Calculated properties

When dissolved Ca in Ta2N (P-31m) (rich limits set by the pure elements or spontaneous vacancies, ignoring other compounds) is calculated with optB86b-vdW on r²SCAN geometries (remark: the same calculation in r2SCAN missed its lab check), the equilibrium activation energy of diffusion by Ta vacancies, from its most stable site (Ta-rich) is 6.22 eV and the equilibrium activation energy of diffusion by Ta vacancies, from its most stable site (N-rich) is 4.68 eV.
When In in solid solution in TaN (P6̄2m) (rich limits set by the pure elements or spontaneous vacancies, ignoring other compounds) is calculated with r2SCAN meta-GGA (remark: this method missed its lab check; may not be converged with the cell's size; this route is in doubt), the equilibrium activation energy of diffusion by Ta vacancies, from its most stable site (Ta-rich) is 7.35 eV and the equilibrium activation energy of diffusion by Ta vacancies, from its most stable site (N-rich) is 4.65 eV.
When Zr in solid solution in Ta₂C (P3̄m1) (rich limits set by the pure elements or spontaneous vacancies, ignoring other compounds) is calculated with r2SCAN meta-GGA (remark: this method missed its lab check), the equilibrium activation energy of diffusion by Ta vacancies, from its most stable site (Ta-rich) is 8.72 eV and the equilibrium activation energy of diffusion by Ta vacancies, from its most stable site (C-rich) is 7.63 eV.